Simulation summary

MgAuGa4 [I4/mcm] by r²SCAN → total solar absorptance of a smooth, flat surface 28 %, localized surface plasmon resonance quality factor −ε1/ε2 at 633 nm 0.42, spectral reflectance at 633 nm 73 %, T_vis (daylight, 10 nm thick film) 11 %, reflectance difference between polarizations at 633 nm 14 points, average interband ε2 from 800 to 2500 nm 61.2
Pd2As [P-62m] by r²SCAN → total solar absorptance of a smooth, flat surface 41 %, localized surface plasmon resonance quality factor −ε1/ε2 at 633 nm 0.30, spectral reflectance at 633 nm 60 %, T_vis (daylight, 10 nm thick film) 25 %, reflectance difference between polarizations at 633 nm 8 points, intermediate principal plasma energy normalized to the largest 1
LiMgPt2Sb2 [P-4m2] by r²SCAN → total solar absorptance of a smooth, flat surface 29 %, localized surface plasmon resonance quality factor −ε1/ε2 at 633 nm 2.84, spectral reflectance at 633 nm 82 %, T_vis (daylight, 10 nm thick film) 72 %
Pd5HgIn4 [P4/mmm] by r²SCAN → total solar absorptance of a smooth, flat surface 29 %, localized surface plasmon resonance quality factor −ε1/ε2 at 800 nm 4.26, spectral reflectance at 800 nm 90 %, T_vis (daylight, 10 nm thick film) 50 %
hexagonal diplatinum silicide by r²SCAN → total solar absorptance of a smooth, flat surface 47 %, localized surface plasmon resonance quality factor −ε1/ε2 at 633 nm 0.00, spectral reflectance at 633 nm 55 %, T_vis (daylight, 10 nm thick film) 15 %, reflectance difference between polarizations at 633 nm 1 points, average interband ε2 from 800 to 2500 nm 13.7
orthorhombic Cd2Hg2Na11 [C222] by r²SCAN → total solar absorptance of a smooth, flat surface 17 %, localized surface plasmon resonance quality factor −ε1/ε2 at 555 nm 3.44, spectral reflectance at 555 nm 81 %, T_vis (daylight, 10 nm thick film) 64 %, reflectance difference between polarizations at 555 nm 20 points, intermediate principal plasma energy normalized to the largest 0.57
cubic PdBiSe [P2_13] by r²SCAN → total solar absorptance of a smooth, flat surface 46 %, localized surface plasmon resonance quality factor −ε1/ε2 at 633 nm 0.00, spectral reflectance at 633 nm 51 %
tetragonal Ru2Mg2Ge [P4/mbm] by r²SCAN → total solar absorptance of a smooth, flat surface 49 %, localized surface plasmon resonance quality factor −ε1/ε2 at 633 nm 0.00, spectral reflectance at 633 nm 57 %, T_vis (daylight, 10 nm thick film) 28 %, reflectance difference between polarizations at 633 nm 24 points, intermediate principal plasma energy normalized to the largest 0.70
orthorhombic In2PdCa [Cmcm] by r²SCAN → total solar absorptance of a smooth, flat surface 39 %, localized surface plasmon resonance quality factor −ε1/ε2 at 350 nm 0.55, spectral reflectance at 350 nm 56 %, T_vis (daylight, 10 nm thick film) 28 %, reflectance difference between polarizations at 350 nm 11 points, intermediate principal plasma energy normalized to the largest 0.87
orthorhombic Rh5Sr2B4 [Fmmm] by r²SCAN → total solar absorptance of a smooth, flat surface 49 %, localized surface plasmon resonance quality factor −ε1/ε2 at 532 nm 0.00, spectral reflectance at 532 nm 45 %, T_vis (daylight, 10 nm thick film) 30 %, reflectance difference between polarizations at 532 nm 12 points
tetragonal Cu2BaSb2 [P4/nmm] by r²SCAN → total solar absorptance of a smooth, flat surface 50 %, localized surface plasmon resonance quality factor −ε1/ε2 at 633 nm 0.00, spectral reflectance at 633 nm 34 %, T_vis (daylight, 10 nm thick film) 34 %
tetragonal TcMo4SiB2 [I4/mcm] by r²SCAN → total solar absorptance of a smooth, flat surface 31 %, localized surface plasmon resonance quality factor −ε1/ε2 at 633 nm 0.65, spectral reflectance at 633 nm 66 %, T_vis (daylight, 10 nm thick film) 27 %, reflectance difference between polarizations at 633 nm 1 points, intermediate principal plasma energy normalized to the largest 1
cubic SnPd2Y [Fm-3m] by r²SCAN → total solar absorptance of a smooth, flat surface 44 %, localized surface plasmon resonance quality factor −ε1/ε2 at 633 nm 0.42, spectral reflectance at 633 nm 57 %, T_vis (daylight, 10 nm thick film) 42 %
rhombohedral ZrSrP2 [R-3m] by r2SCAN+rVV10 → total solar absorptance of a smooth, flat surface 59 %, localized surface plasmon resonance quality factor −ε1/ε2 at 633 nm 0.00, spectral reflectance at 633 nm 43 %, T_vis (daylight, 10 nm thick film) 42 %, reflectance difference between polarizations at 633 nm 17 points, intermediate principal plasma energy normalized to the largest 1
tetragonal Zr2Sc2PbO6 [I4/mmm] by r²SCAN → total solar absorptance of a smooth, flat surface 58 %, T_vis (daylight, 200 nm thick film) 6 %
monoclinic Bi2PbInPd4 [Cm] by r²SCAN → total solar absorptance of a smooth, flat surface 32 %, localized surface plasmon resonance quality factor −ε1/ε2 at 800 nm 0.42, spectral reflectance at 800 nm 69 %, T_vis (daylight, 10 nm thick film) 20 %
L21 InAu2Sc by r²SCAN → total solar absorptance of a smooth, flat surface 35 %, localized surface plasmon resonance quality factor −ε1/ε2 at 633 nm 0.66, spectral reflectance at 633 nm 65 %, T_vis (daylight, 10 nm thick film) 32 %
cubic Laves phase Pd2Ca by r²SCAN → total solar absorptance of a smooth, flat surface 40 %, localized surface plasmon resonance quality factor −ε1/ε2 at 633 nm 0.62, spectral reflectance at 633 nm 64 %, T_vis (daylight, 10 nm thick film) 32 %
tetragonal Bi5Hg2Li5 [I4mm] by r2SCAN+rVV10 → total solar absorptance of a smooth, flat surface 21 %, localized surface plasmon resonance quality factor −ε1/ε2 at 633 nm 2.67, spectral reflectance at 633 nm 71 %, T_vis (daylight, 10 nm thick film) 47 %, reflectance difference between polarizations at 633 nm 60 points
cubic InLiSb [F-43m] by r²SCAN → total solar absorptance of a smooth, flat surface 55 %, localized surface plasmon resonance quality factor −ε1/ε2 at 250 nm 1.05, spectral reflectance at 250 nm 61 %, T_vis (daylight, 10 nm thick film) 24 %, reflectance difference between polarizations at 250 nm 0 points, intermediate principal plasma energy normalized to the largest 1
tetragonal HfSiS [P4/nmm] by r²SCAN → total solar absorptance of a smooth, flat surface 54 %, localized surface plasmon resonance quality factor −ε1/ε2 at 633 nm 0.00, spectral reflectance at 633 nm 43 %
cubic BiPbPt [F-43m] by r2SCAN+rVV10 → total solar absorptance of a smooth, flat surface 32 %, mean absorption cross section per unit volume of a small sphere in water at wavelengths from 400 to 700 nm 19.7 μm² per μm³
tetragonal SnSbTe [P4/nmm] by r²SCAN → total solar absorptance of a smooth, flat surface 26 %, localized surface plasmon resonance quality factor −ε1/ε2 at 633 nm 0.82, spectral reflectance at 633 nm 78 %, T_vis (daylight, 10 nm thick film) 13 %, reflectance difference between polarizations at 633 nm 1 points, average interband ε2 from 800 to 2500 nm 57.8
cubic Al3Pd4Li [Im-3m] by r²SCAN → total solar absorptance of a smooth, flat surface 25 %, localized surface plasmon resonance quality factor −ε1/ε2 at 800 nm 4.95, spectral reflectance at 800 nm 92 %, T_vis (daylight, 10 nm thick film) 56 %, reflectance difference between polarizations at 800 nm 0 points, intermediate principal plasma energy normalized to the largest 1